{"formula": "tetragonal lanthanum iridium bismuth antimonide La2Ir4BiSb3", "sg": "P-4m2", "xc": "DFT-r2SCAN", "net spin moment μ_S from a spin-orbit calculation [μB per formula unit]": 0.69}